Simulation summary

Compound  Case  Method  Remark  Shortest Au-Au distance within the cluster [Å]  Shortest distance to a surface F atom [Å]  Net Bader charge on the cluster [e]  Net Hirshfeld spin moment on the cluster [μB]  Adhesion energy against the free cluster frozen in this shape (positive if bound) [eV]
Au_6 on TiN(111):F, with F in all sites of the next N layer  most stable of the structures adsorbed flat  r2SCAN+rVV10  an idealized termination  2.60  3.13  0.10  0.0  1.04